{"formula": "rhombohedral Y2ScAlN4", "sg": "R-3m", "xc": "SevenNet-0 (machine-learned potential)", "remark": "without LO-TO splitting", "ω_max(Γ) [1/cm]": 640}
{"formula": "orthorhombic Ti2TaAl3", "sg": "Pmmm", "xc": "PBEsol", "remark": "without LO-TO splitting", "ω_max(Γ) [1/cm]": 327}
{"formula": "monoclinic In6Se5S", "sg": "Cm", "xc": "PET-OMat-S+D3(BJ) (machine-learned potential)", "remark": "without LO-TO splitting", "ω_max(Γ) [1/cm]": 263}
{"formula": "orthorhombic Fe4Ni", "sg": "Fmmm", "xc": "SevenNet-0 (machine-learned potential)", "remark": "without LO-TO splitting", "ω_max(Γ) [1/cm]": 269}
{"formula": "trigonal K2Sn2CTe", "sg": "P3m1", "xc": "PET-OMat-S (machine-learned potential)", "remark": "without LO-TO splitting", "ω_max(Γ) [1/cm]": 361}
{"formula": "trigonal Sc2VN3", "sg": "P-3m1", "xc": "r²SCAN+D3(BJ)", "remark": "without LO-TO splitting", "ω_max(Γ) [1/cm]": 654}
{"formula": "Sb2AsClBr2", "sg": "Pmn21", "xc": "PBE+D3(BJ)", "remark": "without LO-TO splitting", "ω_max(Γ) [1/cm]": 219}
{"formula": "orthorhombic InGaAlAs3", "sg": "Imm2", "xc": "PET-OMat-S (machine-learned potential)", "remark": "without LO-TO splitting", "ω_max(Γ) [1/cm]": 348}